Computed values

formula, space group, system, theory, result
cubic Laves phase MgCu₂, -, "neutral Mg vacancy (VMg), μ_Mg at the Mg-rich limit", DFT (r2SCAN), defect formation energy 1.6 eV
L21 Ni₂ZrSn(111) slab, -, "terminated by a half-occupied layer of Sn, with Ni beneath", DFT (r2SCAN), surface energy 1.7 J/m2
Ag₂SbBS₄(110) slab, Pmn2₁, "Sb-terminated, with S beneath", DFT (r2SCAN), surface energy 0.2 J/m2
Y2Mo3O12, P-421m, "Cl on O's site, site 8f at 0.04 0.81 0.1, in the growth that favours it most", r2SCAN with HSE06 band edges, formation energy with Fermi level in mid gap 0.49 eV
NaNbS₂(101̄4) slab, P6₃/mmc, "S-terminated, with S and Na₂Nb₂ beneath, from the bulk band edges", hybrid DFT (HSE06), electron affinity 2.6 eV
stannite-type Cu₂HgSiTe₄(101) slab, -, "terminated by a half-occupied layer of Hg, with Te beneath, from the bulk band edges", r2SCAN+rVV10, ionization energy 4.6 eV
NiCu(101̄0) slab, P6₃/mmc, "Ni-terminated, with 2 Cu beneath", DFT (r2SCAN), tensile surface stress averaged over directions 1.6 N/m
ScAl₇N₈, Cm, H at an interstitial site (Hᵢ), DD-RSH-CAM, transition level above valence band (+1/-1) 3.95 eV; transition level below conduction band (+1/-1) 2.11 eV
MgP₂O₆, C2/c, "H at an interstitial site (Hᵢ), defect formation energy minimized over growth conditions", r2SCAN with HSE06 band edges, formation energy with Fermi level at valence band top (charge +1) -2.45 eV; formation energy with Fermi level at valence band top (charge -1) 6.53 eV
clinopyroxene SrCoGe₂O₆(111̄) slab, -, "SrO-terminated, with O beneath", r2SCAN+U, surface energy 1.0 J/m2
Ba₂FeSbS₅(100) slab, Pnma, "S-terminated, with Sb beneath, from the bulk band edges", hybrid DFT (HSE06), ionization energy 6.3 eV
Ag₂CdSiTe₄(001) slab, I4̄2m, "terminated by a half-occupied layer of Ag, with 2 Te beneath, from the bulk band edges", r2SCAN+rVV10, electron affinity 4.2 eV